- an isolated pair of neutral F and Fe atoms, lowest electronic state found, classical scattering by the repulsive part of the potential, by centre-of-mass energy: scalar-relativistic PBE0 (remark: not checked against measurements) diffusion cross section at 100 eV 2.19 Å², diffusion cross section at 300 eV 1.24 Å², diffusion cross section at 1000 eV 0.619 Å², diffusion cross section at 3000 eV 0.277 Å²
- pair of neutral Si and Au atoms in vacuum, lowest electronic state found, classical scattering by the repulsive part of the potential, by centre-of-mass energy: scalar-relativistic ωB97M-V (remark: not checked against measurements) diffusion cross section at 100 eV 4.00 Å², diffusion cross section at 300 eV 2.52 Å², diffusion cross section at 1000 eV 1.33 Å², diffusion cross section at 3000 eV 0.671 Å²
- pair of neutral Cl and Br atoms in vacuum, lowest electronic state found, classical scattering by the repulsive part of the potential, by centre-of-mass energy: scalar-relativistic PBE0 (remark: not checked against measurements) diffusion cross section at 100 eV 3.88 Å², diffusion cross section at 300 eV 2.30 Å², diffusion cross section at 1000 eV 1.11 Å², diffusion cross section at 3000 eV 0.532 Å²
- pair of neutral Al and Os atoms in vacuum, lowest electronic state found, classical scattering by the repulsive part of the potential, by centre-of-mass energy: scalar-relativistic PBE0 (remark: not checked against measurements) diffusion cross section at 100 eV 3.84 Å², diffusion cross section at 300 eV 2.36 Å², diffusion cross section at 1000 eV 1.23 Å², diffusion cross section at 3000 eV 0.622 Å²
- pair of neutral He and Cs atoms in vacuum, lowest electronic state found, classical scattering by the repulsive part of the potential, by centre-of-mass energy: scalar-relativistic CCSD(T) (remark: not checked against measurements; a point of its curve is missing) diffusion cross section at 3000 eV 0.146 Å²
- pair of neutral Ir and Bi atoms in vacuum, lowest electronic state found, classical scattering by the repulsive part of the potential, by centre-of-mass energy: scalar-relativistic ωB97M-V (remark: not checked against measurements) diffusion cross section at 100 eV 6.12 Å², diffusion cross section at 300 eV 4.09 Å², diffusion cross section at 1000 eV 2.41 Å², diffusion cross section at 3000 eV 1.39 Å²
- pair of neutral H and He atoms in vacuum, lowest electronic state found, classical scattering by the repulsive part of the potential, by centre-of-mass energy: scalar-relativistic PBE0 (remark: not checked against measurements) diffusion cross section at 100 eV 0.119 Å², diffusion cross section at 300 eV 0.0329 Å²
- pair of neutral Zn and Sn atoms in vacuum, lowest electronic state found, classical scattering by the repulsive part of the potential, by centre-of-mass energy: scalar-relativistic MP2 (remark: not checked against measurements) diffusion cross section at 100 eV 4.42 Å², diffusion cross section at 300 eV 2.86 Å²
- an isolated pair of neutral Mn and Ga atoms, lowest electronic state found, classical scattering by the repulsive part of the potential, by centre-of-mass energy: scalar-relativistic CCSD(T) (remark: not checked against measurements; less sure, as one determinant describes the pair poorly) diffusion cross section at 100 eV 3.61 Å², diffusion cross section at 300 eV 2.18 Å², diffusion cross section at 1000 eV 1.12 Å², diffusion cross section at 3000 eV 0.578 Å²
- pair of neutral N and Sb atoms in vacuum, lowest electronic state found, classical scattering by the repulsive part of the potential, by centre-of-mass energy: scalar-relativistic CCSD(T) (remark: not checked against measurements) diffusion cross section at 100 eV 3.06 Å², diffusion cross section at 300 eV 1.75 Å², diffusion cross section at 1000 eV 0.847 Å², diffusion cross section at 3000 eV 0.375 Å²
- pair of neutral Pd and Hg atoms in vacuum, lowest electronic state found, classical scattering by the repulsive part of the potential, by centre-of-mass energy: scalar-relativistic LDA (remark: not checked against measurements) diffusion cross section at 100 eV 5.58 Å², diffusion cross section at 300 eV 3.66 Å², diffusion cross section at 1000 eV 2.11 Å², diffusion cross section at 3000 eV 1.19 Å²
- pair of neutral La and Ta atoms in vacuum, lowest electronic state found, classical scattering by the repulsive part of the potential, by centre-of-mass energy: scalar-relativistic LDA (remark: not checked against measurements) diffusion cross section at 100 eV 5.47 Å², diffusion cross section at 300 eV 3.65 Å², diffusion cross section at 1000 eV 2.13 Å², diffusion cross section at 3000 eV 1.21 Å²
- pair of neutral I and Bi atoms in vacuum, lowest electronic state found, classical scattering by the repulsive part of the potential, by centre-of-mass energy: scalar-relativistic LDA (remark: not checked against measurements) diffusion cross section at 100 eV 6.34 Å², diffusion cross section at 300 eV 4.11 Å², diffusion cross section at 1000 eV 2.38 Å², diffusion cross section at 3000 eV 1.32 Å²
- pair of neutral Se and Xe atoms in vacuum, lowest electronic state found, classical scattering by the repulsive part of the potential, by centre-of-mass energy: scalar-relativistic PBE0 (remark: not checked against measurements) diffusion cross section at 100 eV 5.34 Å², diffusion cross section at 300 eV 3.28 Å², diffusion cross section at 1000 eV 1.79 Å², diffusion cross section at 3000 eV 0.931 Å²
- an isolated pair of neutral Mg and Fe atoms, lowest electronic state found, classical scattering by the repulsive part of the potential, by centre-of-mass energy: scalar-relativistic r2SCAN (remark: not checked against measurements) diffusion cross section at 100 eV 2.86 Å², diffusion cross section at 300 eV 1.63 Å², diffusion cross section at 1000 eV 0.751 Å², diffusion cross section at 3000 eV 0.345 Å²
- an isolated pair of neutral Ge and Ta atoms, lowest electronic state found, classical scattering by the repulsive part of the potential, by centre-of-mass energy: scalar-relativistic MP2 (remark: not checked against measurements) diffusion cross section at 100 eV 4.53 Å²